DFT results

* Mn2NiO24P6Ti3 [R3]: r²SCAN+U mean atoms-in-molecules (AIM) basin volume for Ni 8.6 Å3, mean atoms-in-molecules (AIM) basin volume for Mn 11.6 Å3, mean atoms-in-molecules (AIM) basin volume for Ti 6.8 Å3, mean atoms-in-molecules (AIM) basin volume for P 2.8 Å3, mean atoms-in-molecules (AIM) basin volume for O 15.4 Å3
* GdO6PtSb [P312]: r2SCAN mean atoms-in-molecules (AIM) basin volume for Gd 15.1 Å3, mean atoms-in-molecules (AIM) basin volume for Pt 12.5 Å3, mean atoms-in-molecules (AIM) basin volume for Sb 9.1 Å3, mean atoms-in-molecules (AIM) basin volume for O 13.5 Å3
* Tl3ZrBr6 [P21/c]: r²SCAN+rVV10 mean atoms-in-molecules (AIM) basin volume for Tl 31.5 Å3, mean atoms-in-molecules (AIM) basin volume for Zr 15.0 Å3, mean atoms-in-molecules (AIM) basin volume for Br 37.1 Å3
* Fr2Se2 [Immm]: r²SCAN+rVV10 mean atoms-in-molecules (AIM) basin volume for Fr 45.8 Å3, mean atoms-in-molecules (AIM) basin volume for Se 42.4 Å3
* HfNbFeSi2 (hafnium niobium iron silicide) [C2/m]: r2SCAN mean atoms-in-molecules (AIM) basin volume for Hf 13.1 Å3, mean atoms-in-molecules (AIM) basin volume for Nb 15.8 Å3, mean atoms-in-molecules (AIM) basin volume for Fe 13.2 Å3, mean atoms-in-molecules (AIM) basin volume for Si 16.3 Å3
* B2MnO4 [P21/c]: r²SCAN+U mean atoms-in-molecules (AIM) basin volume for Mn 10.1 Å3, mean atoms-in-molecules (AIM) basin volume for B 1.1 Å3, mean atoms-in-molecules (AIM) basin volume for O 11.5 Å3
* intermetallic Y3ZnGa3Sn2 [P-62m]: r2SCAN mean atoms-in-molecules (AIM) basin volume for Y 17.0 Å3, mean atoms-in-molecules (AIM) basin volume for Zn 17.9 Å3, mean atoms-in-molecules (AIM) basin volume for Ga 22.0 Å3, mean atoms-in-molecules (AIM) basin volume for Sn 32.4 Å3
* URhGe [Pnma]: r2SCAN mean atoms-in-molecules (AIM) basin volume for U 20.1 Å3, mean atoms-in-molecules (AIM) basin volume for Rh 19.5 Å3, mean atoms-in-molecules (AIM) basin volume for Ge 17.4 Å3
* MgAgAu2Zn [P21/m]: r2SCAN mean atoms-in-molecules (AIM) basin volume for Mg 5.8 Å3, mean atoms-in-molecules (AIM) basin volume for Ag 18.5 Å3, mean atoms-in-molecules (AIM) basin volume for Au 23.4 Å3, mean atoms-in-molecules (AIM) basin volume for Zn 12.7 Å3
* intermetallic Pd9AlSn2 [P4/mmm]: r2SCAN mean atoms-in-molecules (AIM) basin volume for Pd 16.4 Å3, mean atoms-in-molecules (AIM) basin volume for Al 7.5 Å3, mean atoms-in-molecules (AIM) basin volume for Sn 15.4 Å3
* zinc(II) fluoride [P42/nmc]: r2SCAN mean atoms-in-molecules (AIM) basin volume for Zn 8.9 Å3, mean atoms-in-molecules (AIM) basin volume for F 12.2 Å3
* RbNiUSe3 [Cmcm]: r²SCAN+rVV10 mean atoms-in-molecules (AIM) basin volume for Rb 27.1 Å3, mean atoms-in-molecules (AIM) basin volume for Ni 14.3 Å3, mean atoms-in-molecules (AIM) basin volume for U 20.1 Å3, mean atoms-in-molecules (AIM) basin volume for Se 32.7 Å3
* half-doped lanthanum strontium manganite [I-42m]: r²SCAN+U mean atoms-in-molecules (AIM) basin volume for Sr 14.9 Å3, mean atoms-in-molecules (AIM) basin volume for La 17.3 Å3, mean atoms-in-molecules (AIM) basin volume for Mn 6.9 Å3, mean atoms-in-molecules (AIM) basin volume for O 11.5 Å3
* intermetallic BaAuGa [P-6m2]: r2SCAN mean atoms-in-molecules (AIM) basin volume for Ba 27.8 Å3, mean atoms-in-molecules (AIM) basin volume for Au 32.4 Å3, mean atoms-in-molecules (AIM) basin volume for Ga 24.7 Å3
* ScNi2Si3 (scandium nickel silicide) [I4/mmm]: r2SCAN mean atoms-in-molecules (AIM) basin volume for Sc 10.7 Å3, mean atoms-in-molecules (AIM) basin volume for Ni 14.6 Å3, mean atoms-in-molecules (AIM) basin volume for Si 14.8 Å3
* K2TiF8 (potassium titanium fluoride) [C2/m]: r2SCAN mean atoms-in-molecules (AIM) basin volume for K 20.5 Å3, mean atoms-in-molecules (AIM) basin volume for Ti 6.4 Å3, mean atoms-in-molecules (AIM) basin volume for F 15.7 Å3
* Cs3TiBr6 (cesium titanium bromide) [C2/c]: r²SCAN+U+rVV10 mean atoms-in-molecules (AIM) basin volume for Cs 38.3 Å3, mean atoms-in-molecules (AIM) basin volume for Ti 10.5 Å3, mean atoms-in-molecules (AIM) basin volume for Br 40.0 Å3
* Ba2UTiTe7 (barium uranium titanium telluride) [Pnma]: r²SCAN+rVV10 mean atoms-in-molecules (AIM) basin volume for Ba 27.9 Å3, mean atoms-in-molecules (AIM) basin volume for U 22.0 Å3, mean atoms-in-molecules (AIM) basin volume for Ti 11.4 Å3, mean atoms-in-molecules (AIM) basin volume for Te 39.6 Å3
* C24H12Cl4FeO10S8 [C2/m]: r²SCAN+rVV10 mean atoms-in-molecules (AIM) basin volume for Fe 8.3 Å3, mean atoms-in-molecules (AIM) basin volume for H 3.7 Å3, mean atoms-in-molecules (AIM) basin volume for C 9.3 Å3, mean atoms-in-molecules (AIM) basin volume for O 15.6 Å3, mean atoms-in-molecules (AIM) basin volume for S 24.1 Å3, mean atoms-in-molecules (AIM) basin volume for Cl 29.5 Å3
* InSbSe [Cm]: r²SCAN+rVV10 mean atoms-in-molecules (AIM) basin volume for In 22.0 Å3, mean atoms-in-molecules (AIM) basin volume for Sb 33.1 Å3, mean atoms-in-molecules (AIM) basin volume for Se 33.3 Å3
* Y2Pd4AuGe3 (yttrium palladium gold germanide) [P-4m2]: r2SCAN mean atoms-in-molecules (AIM) basin volume for Y 15.8 Å3, mean atoms-in-molecules (AIM) basin volume for Pd 19.9 Å3, mean atoms-in-molecules (AIM) basin volume for Au 21.9 Å3, mean atoms-in-molecules (AIM) basin volume for Ge 17.5 Å3
* La3YSe6 (lanthanum yttrium selenide) [P21/c]: r²SCAN+rVV10 mean atoms-in-molecules (AIM) basin volume for La 22.4 Å3, mean atoms-in-molecules (AIM) basin volume for Y 14.8 Å3, mean atoms-in-molecules (AIM) basin volume for Se 35.5 Å3
* intermetallic AcPdGa [P-6m2]: r2SCAN mean atoms-in-molecules (AIM) basin volume for Ac 26.3 Å3, mean atoms-in-molecules (AIM) basin volume for Pd 26.3 Å3, mean atoms-in-molecules (AIM) basin volume for Ga 22.4 Å3
* BiTiWO6 (bismuth titanium tungsten oxide) [C2]: r²SCAN+U mean atoms-in-molecules (AIM) basin volume for Bi 17.8 Å3, mean atoms-in-molecules (AIM) basin volume for Ti 6.8 Å3, mean atoms-in-molecules (AIM) basin volume for W 9.8 Å3, mean atoms-in-molecules (AIM) basin volume for O 13.7 Å3
* Sr2PtAs2 [C2/m]: r²SCAN+rVV10 mean atoms-in-molecules (AIM) basin volume for Sr 19.4 Å3, mean atoms-in-molecules (AIM) basin volume for Pt 27.7 Å3, mean atoms-in-molecules (AIM) basin volume for As 30.4 Å3
* Pd14InSb (palladium indium antimonide) [P4/mmm]: r2SCAN mean atoms-in-molecules (AIM) basin volume for Pd 15.5 Å3, mean atoms-in-molecules (AIM) basin volume for In 14.2 Å3, mean atoms-in-molecules (AIM) basin volume for Sb 16.3 Å3
* F6KSbTl2 [P21/c]: r2SCAN mean atoms-in-molecules (AIM) basin volume for K 19.3 Å3, mean atoms-in-molecules (AIM) basin volume for Tl 31.1 Å3, mean atoms-in-molecules (AIM) basin volume for Sb 15.3 Å3, mean atoms-in-molecules (AIM) basin volume for F 17.0 Å3
* GeSiTi2 [P21/m]: r2SCAN mean atoms-in-molecules (AIM) basin volume for Ti 10.9 Å3, mean atoms-in-molecules (AIM) basin volume for Ge 20.4 Å3, mean atoms-in-molecules (AIM) basin volume for Si 19.2 Å3
* Hf5TiC5 (hafnium titanium carbide) [C2/m]: r2SCAN mean atoms-in-molecules (AIM) basin volume for Hf 13.3 Å3, mean atoms-in-molecules (AIM) basin volume for Ti 8.6 Å3, mean atoms-in-molecules (AIM) basin volume for C 14.0 Å3
* intermetallic Ti5Tc4Cu [P4/mmm]: r2SCAN mean atoms-in-molecules (AIM) basin volume for Ti 9.8 Å3, mean atoms-in-molecules (AIM) basin volume for Tc 20.2 Å3, mean atoms-in-molecules (AIM) basin volume for Cu 17.5 Å3
* Ti2FeNiSb2 (titanium iron nickel antimonide) [R3m]: r2SCAN mean atoms-in-molecules (AIM) basin volume for Ti 11.0 Å3, mean atoms-in-molecules (AIM) basin volume for Fe 15.2 Å3, mean atoms-in-molecules (AIM) basin volume for Ni 15.8 Å3, mean atoms-in-molecules (AIM) basin volume for Sb 24.5 Å3
* Sc3MgPd4 [R-3m]: r2SCAN mean atoms-in-molecules (AIM) basin volume for Sc 10.7 Å3, mean atoms-in-molecules (AIM) basin volume for Mg 6.0 Å3, mean atoms-in-molecules (AIM) basin volume for Pd 25.3 Å3